{"formula": "C2H4 on Si-CH3-terminated α-cristobalite SiO2(101) (4.9 Si-CH3 per nm²)", "case": "coverage 0.61 per nm², intact", "xc": "r2SCAN+rVV10", "remark": "not checked against measurements", "energy of adsorption, negative when adsorption is favorable [eV]": -0.20}